{"compound": "BeCN₂", "space_group": "No. 122", "system": "+1.5% biaxial strain in the (001) plane", "method": "HSE06", "strain component in the direction normal to (001) [%]": -0.786}
{"compound": "Pt6GaGe", "space_group": "I-42m", "system": "+0.8% biaxial strain in the (001) plane", "method": "r2SCAN", "strain component in the direction normal to (001) [%]": -1.047}